Calculated properties

According to r²SCAN, cation-codoped polar orthorhombic Hf0.5Zr0.5O2 containing Ca (6.25% of cation sites) and Nb (12.5% of cation sites) (0 GPa, one Hf13Zr13Nb4Ca2O64 quasirandom supercell, spatially uniform +P to −P switching, cross-plane oxygen motion through Pbcm) (remark: the same calculation in r2SCAN+rVV10 missed its lab check; real films switch at far lower fields) has an intrinsic coercive field from the path's steepest slope (forward) of 16.7 MV/cm and an intrinsic coercive field from the path's steepest slope (backward) of 19.8 MV/cm.
According to LDA, polar orthorhombic (Pca21) Hf0.5Zr0.5O2 with Ge on 6.25% of the cation sites (ε = -3% (biaxial), (001) film, Hf15Zr15Ge2O64 SQS supercell, uniform P reversal, spacer and polar layers trading places) (remark: the same calculation in r2SCAN+rVV10 missed its lab check; real films switch at far lower fields) has an intrinsic coercive field from the path's steepest slope (forward) of 12.9 MV/cm and an intrinsic coercive field from the path's steepest slope (backward) of 12.2 MV/cm.
At the LDA level, Pca2_1 ZrO2:Ge (6.25% of cation sites) with the dopants placed in successive adjacent cation planes perpendicular to the polar phase's c axis (Zr30Ge2O64 cell at zero stress, coherent polarization reversal in which polar layers become spacers and vice versa) (remark: the same calculation in r2SCAN+rVV10 missed its lab check; real films switch at far lower fields) shows an intrinsic coercive field from the path's steepest slope (forward) of 7.9 MV/cm and an intrinsic coercive field from the path's steepest slope (backward) of 8.5 MV/cm.
At the r²SCAN level, GaN (wurtzite), Sc content 41.7% of cation sites (Ga28Sc20N48 SQS (one configuration), (0001) film strained biaxially by -3%, homogeneous +P to -P or reverse switching through the layered hexagonal structure) (remark: the same calculation in r2SCAN+rVV10 missed its lab check; real films switch at far lower fields) shows an intrinsic coercive field from the path's steepest slope (forward) of 37.9 MV/cm and an intrinsic coercive field from the path's steepest slope (backward) of 37.3 MV/cm.